Simulation summary

With DFT (PBEsol), we obtain for NaLiO (space group F4̄3m) (remark: doubtful: the cell and its end members may not have kept one structure) a Li₂O–Na₂O mixing energy (Fm3̄m endmembers as reference) of 139.4 meV atom⁻¹.

Calculations on NaLi₃O₂ (space group Pn3̄m) with DFT (PBE) (remark: doubtful: the cell and its end members may not have kept one structure) yield a Li₂O–Na₂O mixing energy (Fm3̄m endmembers as reference) of 134.1 meV atom⁻¹.